rev-vdW-DF2 run on Ru(cod)(CO)3 adsorbed on Ru(0001) precovered with 7.5 CO per nm², 1.59 nm² cell, cod: 1,5-cyclooctadiene (remark: a ligand is bound by another atom than usual) finished: shortest Ru_ads–Ru_surf distance = 2.84 angstrom, shortest C–Ru bond length between adsorbate and surface = 1.99 angstrom, shortest O–Ru bond length between adsorbate and surface = 2.18 angstrom, longest Ru-C bond length in the adsorbate = 2.31 angstrom, r_max(C–C), adsorbate-internal bonds = 1.54 angstrom, longest Ru-O bond length in the adsorbate = 2.35 angstrom